{"compound": "manganese at the Σ11 [1-10](113) symmetrical tilt grain boundary in body-centered cubic molybdenum", "system": "segregant areal density 1.01 nm^-2", "method": "r2SCAN", "remark": "this method missed its lab check", "min. E_seg, E(most stable segregation site) − E(most stable site in bulk Mo) [eV]": -0.69}